- rhombohedral Mg4PtSn (R-3m): DFT-LDA density of electronic states g(E) within roughly 0.4 eV on either side of the Fermi level 0.410 states/eV per atom